First-principles data

Formula, Symmetry, Theory, Result
C8H4ClN2OTl, P21/c, r2SCAN+rVV10 shifted to the HSE06 gap, refractive index at long wavelengths 1.95; electronic permittivity 3.79; refractive index at 589 nm 2.03; birefringence at long wavelengths 0.307; birefringence at 589 nm 0.343; Abbe number 15
Sr2BeGe2O7, P-421m, DFT (r2SCAN), gap slope with pressure 43.8 meV/GPa; calculated gap slope with log volume -4.42 eV; hydrostatic bulk modulus 101 GPa
CuRb5P2, R-3m, r2SCAN+rVV10, hole mass (in the ab plane) 1.7 m_e; hole mass (along c) 1.6 m_e
Pt4NiCo5, Pmmm, DFT (r2SCAN), volume 12.9 Å³ per atom
C9H18Cl2N6OS, P-1, r2SCAN+rVV10, mean Bader charge (C) 0.49 e; mean Bader charge (H) 0.28 e; mean Bader charge (O) -1.26 e; mean Bader charge (N) -1.16 e; mean Bader charge (S) 0.23 e; mean Bader charge (Cl) -0.77 e
USr2P3, C2/m, hybrid DFT (HSE06), calculated least direct gap 1.58 eV
Au2Sb, C2/m, DFT (r2SCAN), states at the Fermi level per eV per atom of its element (Au 5d) 0.10; states at the Fermi level per eV per atom of its element (Sb 5s) 0.047; states at the Fermi level per eV per atom of its element (Sb 5p) 0.59
NiWP, P-62m, DFT (r2SCAN), interband ε2 (3 eV) 17; interband ε2 (5 eV) 11
Ca2Cu3GaGe4, P-4m2, DFT (r2SCAN), states at the Fermi level per eV per atom of its element (Ca 3d) 0.17; states at the Fermi level per eV per atom of its element (Cu 3d) 0.10; states at the Fermi level per eV per atom of its element (Ga 4s) 0.012; states at the Fermi level per eV per atom of its element (Ga 4p) 0.061; states at the Fermi level per eV per atom of its element (Ge 4s) 0.036; states at the Fermi level per eV per atom of its element (Ge 4p) 0.30
SnZnAg2Cl6, R3, hybrid DFT (HSE06), calculated band gap 3.72 eV
Ca2MgRhO6, P21/c, DFT (r2SCAN), "electrons per atom (filled shells, Rh 4d) 6.4; band centre from the valence band top (filled shells, Rh 4d) -4.85 eV; electrons per atom (filled shells, O 2p) 5.1; band centre from the valence band top (filled shells, O 2p) -2.15 eV"
Nb5N6, P63/mcm, DFT (r2SCAN), resistivity times mean free path along worst axis 20.8 ×10⁻¹⁶ Ω m²